Calculated properties

crystal & symmetry & case & theory & remark & result & lab value \\
\hline
Pd$_3$AuZn$_4$ & P4/mmm, No. 123 & - & DFT (PBEsol) & - & K$_0$ 160 GPa & - \\
Ga$_2$AsSb & Pmn2$_1$, No. 31 & point defect $\mathrm{Sn_{Ga}}$ (next to 1 As and 3 Sb), site fraction 1/16 & DFT-LDA & - & calculated gap between the highest occupied and lowest unoccupied levels 0.000 eV & - \\
AuCu2Sn3 & R-3c & neutral Sn vacancy, 24-atom cell & r2SCAN meta-GGA & - & average nearest-neighbor outward relaxation at the defect site 0.001 Å; greatest distance moved by any host atom 0.110 Å & - \\
MgZn$_6$O$_7$ & R3m, No. 160 & - & HSE06 hybrid DFT & - & ΔE$_f$ -1.70 eV/atom & - \\
CaAu$_3$Sn$_3$ & P2$_1$/m, No. 11 & - & HSE06 hybrid DFT & doubtful: it includes the strain energy of another functional's geometry & ΔE$_f$ -0.33 eV/atom & - \\
NiTe$_5$ & P2/m, No. 10 & - & DFT (PBEsol) & - & DOS within ~0.4 eV of E$_F$ 0.479 states/eV per atom & - \\
Ag & Fm-3m & (311) surface, 9.8 Å film & SCC-DFTB (tight binding) & - & γ$_{surf}$ 1.22 J m⁻² & Ag (Fm-3m): mean surface energy 1.13 J/m² (solid-vapor) \\
Ni2AgCuAl6 & P3m1 & (11-20) surface, 4.1 Å film & MACE-MPA-0 (machine-learned potential) & - & γ$_{surf}$ 1.15 J m⁻² & - \\
GeSi$_{11}$ & R3, No. 146 & point defect $\mathrm{Sn_{Ge}}$, site fraction 1/4 & DFT (PBEsol) & - & ΔE$_{sub}$ 0.48 eV & - \\
Rh$_4$Co(11$\bar{2}$0) surface & R$\bar{3}$m, No. 166 & slab thickness = 6.6 Å & r2SCAN+rVV10 & - & work function 4.47 eV & - \\
NbFeNi$_2$(100) surface & I4/mmm, No. 139 & slab thickness = 3.6 Å & PBEsol+DMFT & - & calculated VBM–CBM gap 0.00 eV & - \\
Fr2ZnF4 & I4/mmm & Cl substituting for F (next to 1 Zn), 1 in 20 & TPSSh & - & calculated largest eigenvalue gap in the neighborhood of the Fermi level 5.449 eV; calculated gap between the highest occupied and lowest unoccupied levels 5.449 eV & - \\
Mo$_2$S$_3$Te & P$\bar{3}$m1, No. 164 & point defect $\mathrm{Se_{Te}}$, site fraction 1/6 & evGW0@r2SCAN & - & calculated largest eigenvalue gap in the neighborhood of the Fermi level 0.624 eV; calculated gap between the highest occupied and lowest unoccupied levels 0.624 eV & - \\
Ge3N4 & P31c & Re substituting for Ge (site 2 of 2), 1 in 12 & DFT-LDA & doubtful: it includes the strain energy of another functional's geometry & ΔE$_{sub}$ 3.09 eV & - \\
Nb3S4 & P63/m & Co substituting for Nb, 1 in 12 & HSE06 hybrid DFT & - & DOS within ~0.4 eV of E$_F$ 0.262 states/eV per atom; spin polarization P close to the Fermi level 1.03 %; total magnetic moment per cell 2.009 μ_B; largest on-site spin moment 2.021 μ_B & - \\
CaZn$_4$Al$_2$ & I4/mmm, No. 139 & - & optB88-vdW & - & DOS within ~0.2 eV of E$_F$ 0.416 states/eV per atom & - \\
SnSi$_2$Ge$_3$(100) surface & C2/m, No. 12 & 17.2 Å film with H-terminated surfaces & HSE06 hybrid DFT & - & calculated VBM–CBM gap 1.11 eV & - \\
Ti & P6/mmm, No. 191 & point defect $\mathrm{Ga_{Ti}}$ (11-fold site), site fraction 1/36 & r2SCAN meta-GGA & - & ΔE$_{sub}$ -0.74 eV & - \\
Fe$_4$Co$_3$PtNi$_2$(010) surface & Amm2, No. 38 & slab thickness = 7.2 Å & r2SCAN meta-GGA & - & net magnetization 1.91 μ_B/atom & - \\
CsNa2Bi & Fm-3m & (110) surface, 5.7 Å film & GW (G₀W₀@PBEsol) & - & calculated direct gap E$_g$,dir 0.687 eV & - \\
KAsF$_6$(010) surface & C2/m, No. 12 & slab thickness = 11.5 Å & HISS & - & EA 2.61 eV & - \\
L12 NbIr$_3$ & - & point defect $\mathrm{W_{Nb}}$, site fraction 1/8 & LAK & - & DOS within ~0.4 eV of E$_F$ 0.342 states/eV per atom & - \\
tetragonal BaMoO$_4$ & - & point defect $\mathrm{P_{Mo}}$, site fraction 1/4 & PBEsol+SOC & - & total magnetic moment per cell 1 μ_B; largest on-site spin moment 0.200 μ_B; largest orbital moment magnitude on any atom 0.000 μ_B & - \\
Mg$_2$Cd$_2$S$_3$Se(010) surface & Cm, No. 8 & slab thickness = 6.2 Å & DFT-LDA & - & ionisation energy 6.10 eV & - \\
BaBiS$_2$F(100) surface & P4/nmm, No. 129 & slab thickness = 8.4 Å & HISS+SOC & - & calculated direct gap E$_g$,dir 1.854 eV & - \\
PtTeCl$_2$ & - & neutral point defect $\mathrm{V_{Te}}$ in a sheet, periodic cell with 32 atoms & DFT (PBEsol) & doubtful & ionisation energy 6.65 eV & - \\
Se & P2$_1$2$_1$2$_1$, No. 19 & neutral point defect $\mathrm{V_{Se}}$ (site 2 of 4), 32-atom supercell, elemental reference states & PBEsol+D3 & doubtful: it includes the strain energy of another functional's geometry & defect formation enthalpy ΔH$_f$ 0.48 eV & - \\
Ba$_3$MnSn$_2$O$_9$ & P$\bar{3}$m1, No. 164 & point defect $\mathrm{Pb_{Sn}}$, site fraction 1/4 & HSE06 hybrid DFT & - & calculated largest eigenvalue gap in the neighborhood of the Fermi level 1.823 eV; calculated gap between the highest occupied and lowest unoccupied levels 1.823 eV; total magnetic moment per cell 6 μ_B; largest on-site spin moment 2.779 μ_B & - \\
SrMgBiI & R$\bar{3}$m, No. 166 & atomically thin sheet, 2 layers thick & rVV10 & - & calculated direct gap E$_g$,dir 1.201 eV & - \\
FeSN & Pmn2$_1$, No. 31 & - & r2SCAN meta-GGA & - & K$_0$ 197 GPa & - \\
Ca$_9$Bi$_3$N$_2$ & P$\bar{3}$m1, No. 164 & neutral point defect $\mathrm{V_{Ca}}$ (13-fold site), 28-atom supercell, elemental reference states & HSE06 hybrid DFT & doubtful: it includes the strain energy of another functional's geometry & defect formation enthalpy ΔH$_f$ 0.18 eV & - \\
La8SiGe7 & Cm & - & DFT (PBEsol) & - & volume 25.8 Å³/atom & - \\